adsorbed HCl on Al-terminated Al₃Ta(110) carrying 8.6 pre-adsorbed Cl per nm², 1.4 nm² cell; r2SCAN+rVV10//rev-vdW-DF2 (remark: the same calculation in rev-vdW-DF2 missed its lab check on clean surfaces; the surface itself rearranges; the layer has a lower arrangement that the search missed; may include a further rebuilding of the surface); adsorption energy (negative if bound) -0.29 eV; change in adsorption energy from the clean surface (positive if weaker) -0.02 eV
a-Ga-Zn-O (cation ratio Ga:Zn = 1:1), Zn atom (neighbours O at 1.92, 1.95, 2.02 and 2.11 Å; nearest metal Ga at 2.83 Å; 3.29 Å from the defect) at an O vacancy (charge +2; the missing O was bonded to 3 Ga; nearest metals Ga at 1.8 Å, Ga at 1.8 Å, Ga at 2.3 Å, Zn at 3.3 Å and Zn at 3.4 Å); LAK on r2SCAN geometries (remark: such values missed their lab check; a learned potential made the glass; includes a lasting rearrangement of the glass); quadrupole coupling C_Q of ⁶⁷Zn -21.2 MHz; field-gradient asymmetry η 0.63
the reaction Ni(CH2CHCH2)(Cp)* → Ni(CH2CHCH)(Cp)* + H* on Ni/Si-terminated NiSi(010) (axes b < a < c); RPBE//rev-vdW-DF2; activation barrier from the adsorbed reactant 0.82 eV; energy of the transition state relative to the gas-phase reactant 0.20 eV
reaction Al(CH₃)₃* + ZrCl₄* → Al(CH₃)₃Cl* + ZrCl₃* on Al-terminated D023-ZrAl₃(110); r2SCAN+rVV10//rev-vdW-DF2 (remark: this method puts whole depositions too far uphill); reaction energy (each species adsorbed separately) 1.39 eV
monoclinic (P21/c) Hf0.5Zr0.5O2 with Al on 6.25% of the cation sites, Ti on 3.12% of the cation sites and compensating vacancies on 1.56% of the O sites, stress-free, one quasi-random Zr15Hf14Al2TiO63 cell; r2SCAN meta-GGA (remark: not checked against measurements); energy relative to the polar Pca21 phase -46.0 meV per formula unit
gas-phase conversion of TiF₄ to Ti(CH₃S)F₃ via protonolysis by CH₃SH with release of HF; CCSD(T)//ωB97X-D3(BJ) (remark: the same calculation in ωB97M-V missed its lab check on transition metals' reaction enthalpies); reaction enthalpy at 298 K 71.3 kJ/mol
interstitial O near the interface of SiO2 on 4H-SiC(1-100), 4.7 Å into the amorphous SiO2 from interface 2, bonded to 1 O + 1 Si at charge 0, bonded to 2 Si at charge -2; TASK (remark: one site in one model; shallow levels aren't counted); stable charge with the Fermi level at the VBM of 4H-SiC 0.00 e; stable charge with the Fermi level at the CBM of 4H-SiC -2 e
a-In₂O₃, O atom (bonded to 4 In; 3.10 Å from the defect) at interstitial H (charge +1; as a hydroxyl; nearest metals In at 2.6 Å, In at 2.6 Å, In at 2.6 Å, In at 2.7 Å and In at 2.8 Å); r2SCAN meta-GGA (remark: such values missed their lab check; a learned potential made the glass); quadrupole coupling C_Q of ¹⁷O -2.44 MHz; field-gradient asymmetry η 0.29